{"formula": "SrSnF₆", "sg": "R3̄", "case": "(112̄0)-oriented surface, against: CdTe", "xc": "band alignment (HSE06, as a correction to r²SCAN+rVV10)", "barrier for electrons from CdTe by HSE06 at the most stable face [eV]": 0.11, "barrier for holes from CdTe by HSE06 at the most stable face [eV]": 5.65, "limiting barrier from CdTe by HSE06 [eV]": 0.11}
{"formula": "BaSnF₆", "sg": "R3̄", "case": "(112̄0)-oriented surface, against: CdTe", "xc": "band alignment (HSE06, as a correction to r²SCAN+rVV10)", "barrier for electrons from CdTe by HSE06 at the most stable face [eV]": 0.54, "barrier for holes from CdTe by HSE06 at the most stable face [eV]": 5.46, "limiting barrier from CdTe by HSE06 [eV]": 0.54}
{"formula": "K₂Ba₃Hf₂O₅ClF₅", "sg": "P4/nmm", "case": "(001)-oriented surface, against: CdTe", "xc": "band alignment (HSE06, as a correction to r²SCAN+rVV10)", "barrier for electrons from CdTe by HSE06 at the most stable face [eV]": 3.41, "barrier for holes from CdTe by HSE06 at the most stable face [eV]": 0.14, "limiting barrier from CdTe by HSE06 [eV]": 0.14}
{"formula": "SiBAsO₆", "sg": "P2₁2₁2₁", "case": "(100)-oriented surface, against: CdTe", "xc": "band alignment (HSE06, as a correction to r²SCAN+rVV10)", "barrier for electrons from CdTe by HSE06 at the most stable face [eV]": -0.09, "barrier for holes from CdTe by HSE06 at the most stable face [eV]": 5.26, "limiting barrier from CdTe by HSE06 [eV]": -0.09}
{"formula": "NaDyO₂", "sg": "I4₁/amd", "case": "(100)-oriented surface, against: CdTe", "xc": "band alignment (HSE06, as a correction to r²SCAN+rVV10)", "remark": "4f levels left out", "barrier for electrons from CdTe by HSE06 at the most stable face [eV]": 4.55, "barrier for holes from CdTe by HSE06 at the most stable face [eV]": -0.25, "limiting barrier from CdTe by HSE06 [eV]": -0.25}
{"formula": "Zn₂TiO₄", "sg": "R3̄", "case": "(213̄1)-oriented surface, against: CdTe", "xc": "band alignment (HSE06, as a correction to r²SCAN+rVV10)", "barrier for electrons from CdTe by HSE06 at the most stable face [eV]": 1.04, "barrier for holes from CdTe by HSE06 at the most stable face [eV]": 2.51, "limiting barrier from CdTe by HSE06 [eV]": 1.04}